Crystal & Space group & Method & Formation energy per atom [eV atom⁻¹] & measured \\
\hline
orthorhombic Co₂NiRu₃ & Cmmm & PET-OMat-S (machine-learned potential) & 0.18 & - \\
rhombohedral InP & R3̄m & RPBE+D3 & -0.20 & InP (F-43m): formation enthalpy = -88.7 kJ/mol (298 K) \\